DFT results

Task: estimate the vdW-DF3-opt1 result for intermetallic Au6ZnCu2 in P-1 (remark: doubtful: the cell and its end members may not have kept one structure).
Answer: mixing energy relative to Au2Cu and Au2Zn in the C2/m structure -7.201 meV per atom